Computed values

Ba$_2$SrMoO$_6$ [I4/m] by r²SCAN => density 5.85 g/cm³, cohesive energy 5.72 eV/atom
RuReBr$_6$ [P$\bar{3}$1m] by r2SCAN+rVV10 => largest atomic moment 1.71 μB, magnetisation 0.00 T
GdCo2 [Fd-3m] by r²SCAN => density 9.75 g/cm³, energy above competing phases 7 meV/atom, cohesive energy 4.57 eV/atom, states at Fermi level 1.01 per eV per atom [experiment: density 9.7 g/cm³ (Laves phase)]
NaMoH$_5$ [P4/nmm] by GGA-PBE => density 3.73 g/cm³, cohesive energy 2.68 eV/atom, states at Fermi level 0.34 per eV per atom
Cu$_4$Ni$_5$O$_9$ [C2/m] by r²SCAN => magnetic moment 0.00 μB/atom
Ba3HfRe2O9 [Cmmm] by r²SCAN => magnetic moment 0.00 μB/atom
Hf3Ta3Rh8B6 [Pm-3m], (100) surface, another cut by r²SCAN (remark: perhaps lowered by a distortion) => surface energy 0.97 J/m2
Ca$_2$CoVO$_5$ [Ima2] by r2SCANh => band gap by r2SCANh 1.87 eV, excess of the least direct gap over the band gap by r2SCANh 0.10 eV
LiFeO2 [Pnnm] by r2SCAN+U => formation energy -1.87 eV/atom [experiment: LiFeO2 (cubic, Fm-3m): formation enthalpy -769 kJ/mol (298 K)]
NiBO3 [R-3], compare: mixture by PBE against the same mixture => energy in PBE above the mixture of its competing phases 66 meV per atom
Li$_2$Tl [Cmcm] by r²SCAN => magnetic moment 0.00 μB/atom
Cr$_2$Si$_2$O$_7$ [C2/m] by r2SCAN+U => calculated band gap 3.12 eV
Rb$_2$MgSe$_2$ [Ibam] by r2SCAN+rVV10 => volume 33.1 Å³/atom
Yb$_2$Au [Pnma] by r²SCAN => magnetic moment 0.00 μB/atom
SrB$_2$O$_3$F$_2$ [P31m] by an optimally tuned hybrid (PBE-based, with a spin-orbit correction) => calculated excess of the least direct gap over the band gap, by the optimally tuned hybrid 0.15 eV
Cs$_2$NiF$_4$ [P4/mmm] by r2SCAN+U => magnetic moment 0.00 μB/atom